Computed values

## BaRuAsO6 (P312)
GGA-PBEsol results
remark: not the ground state
formation energy: -1.66 eV per atom

## Bi2S5Sn2 (Cm, no. 8)
r²SCAN results
highest zone-centre vibration of the computed cell: 253.5 cm⁻¹

## In2S2SnTe3 (P1, no. 1)
r²SCAN results
remark: doubtful
mean electronic relative permittivity: 6.922
long-wavelength refractive index (mean over directions): 2.631

## Hg4Se2Te5Zn3 (R3m, no. 160)
BEEF-vdW results
remark: without LO-TO splitting
highest zone-center phonon: 199 cm⁻¹

## Ta2Li (P21/m), at 20 GPa
CHGNet 0.3.0 (machine-learned potential) results
volume: 14.8 Å³ per atom

## LaFeF6 (Fm-3m)
GGA-PBEsol results
remark: without LO-TO splitting
highest zone-center phonon: 594 cm⁻¹

## Ag2In2Se3Te (C2, no. 5)
HISS+SOC results
electron effective mass: 0.11 electron masses

## GeSi2Sn (Imm2, no. 44)
r²SCAN results
mean distance from Ge to its 4 nearest neighbours: 2.503 Å

## As2BaHf (R-3m, no. 166)
PET-OMat-S (machine-learned potential) results
remark: without LO-TO splitting
highest zone-center phonon: 190 cm⁻¹

## GaInV10 (C2/m, no. 12), under biaxial strain of +2% in the (100) plane, other dimensions fixed
r²SCAN results
lowest optical phonon at the zone centre (negative if imaginary): 69.82 cm⁻¹

## AlCuTa (Imma, no. 74)
GGA-PBEsol results
longitudinal speed of sound in a polycrystal: 5.637 km/s
transverse speed of sound in a polycrystal: 3.295 km/s
elastic Debye temperature: 449.7 K

## PSb3Sc4 (Cmmm, no. 65)
PET-OMAD-S (machine-learned potential) results
volume: 22.8 Å³ per atom

## Cd3MgO4 (Pmmm, no. 47)
optB88-vdW results
calculated band gap: 0.00 eV

## BaS4Sc4Se4Sr (C222, no. 21)
MS2 results
remark: doubtful: it includes the strain energy of another functional's geometry
formation energy: -1.86 eV per atom

## SbPSSe2 (Cm)
rVV10 results
highest zone-centre vibration of the computed cell: 340.5 cm⁻¹

## HgMgS5Zn3 (R3m, no. 160)
HSE results
volume: 21.6 Å³ per atom

## AuCuGa2Se2Te2 (C2, no. 5)
r²SCAN results
volume: 25.8 Å³ per atom

## Cl2FrK (R-3m, no. 166)
HSE06+BSE results
binding energy of the lowest direct exciton: 0.853 eV
energy of the lowest bright exciton: 4.941 eV
refractive index at 589 nm with excitons: 1.733

## S2Se4TiZr2 (P3m1, no. 156)
r2SCAN+D3(BJ) results
volume: 23.4 Å³ per atom

## CdCl6KRbSn (R3, no. 146)
r²SCAN results
calculated band gap: 2.58 eV

## C2MgMnO6 (R-3, no. 148), biaxially strained by -1.5% in the (10-10) plane
PET-OMat-S (machine-learned potential) results
remark: without LO-TO splitting
highest zone-center phonon: 1415 cm⁻¹

## In4AlN5 (I-4m2)
HSE results
formation energy: -0.18 eV per atom

## Ca6SeTeS4 (C2)
GGA-PBEsol results
remark: doubtful
electron effective mass: 0.39 electron masses

## LiCd2InTe4 (I-42m)
N12 results
formation energy: -0.46 eV per atom

## K2TlVSe4 (I-42m), -1% uniaxial strain along [001]
HSE results
lattice constant a: 8.027 Å
lattice constant c: 7.719 Å
density: 4.337 g/cm³
mean distance to the nearest neighbour: 2.634 Å
shortest distance from K to its first shell of neighbours: 3.308 Å
longest distance from K to its first shell of neighbours: 3.308 Å

## RbK2P (Fm-3m)
HSE results
calculated smallest direct gap: 1.615 eV

## Al3CoTi2 (R-3m, no. 166), under 8 GPa pressure
MS-PBEl results
density of states within about 0.2 eV of the Fermi level: 0.829 states/eV per atom

## GaAl5As6 (C222)
r²SCAN results
volume: 22.9 Å³ per atom

## Au2Hf5Nb (P-4m2, no. 115)
r²SCAN results
formation energy: -0.29 eV per atom

## InGaAl3N5 (Imm2)
BEEF-vdW results
volume: 11.9 Å³ per atom

## AlPSeSi (P3m1, no. 156), constrained to the AlAsSiSe lattice
SCAN+rVV10 results
calculated smallest direct gap: 1.613 eV

## SrB2PtO6 (R-3), +3% biaxial strain in the (11-20) plane
r²SCAN results
lattice constant c: 17.41 Å
density: 5.564 g/cm³
mean distance to the nearest neighbour: 1.559 Å
shortest distance from B to its first shell of neighbours: 1.376 Å
longest distance from B to its first shell of neighbours: 1.387 Å
strain normal to the (11-20) plane: -2.299 %